crystal & space group & functional & density of electronic states g(E) within roughly 0.4 eV on either side of the Fermi level [states/eV per atom] & near-E$_{F}$ spin polarization [%] & polycrystalline shear modulus in the Voigt-Reuss-Hill approximation [GPa] & aggregate Young's modulus Y (VRH) [GPa] & highest zone-center phonon frequency of the computed cell [cm-1] & maximum atom-resolved spin moment [μB] \\
\hline
tetragonal CaEu$_{2}$Zn$_{2}$Ga intermetallic & I4mm & GGA-PBEsol & 1.970 & 69.26 & 26.07 & 64.58 & 177.8 & 6.804 \\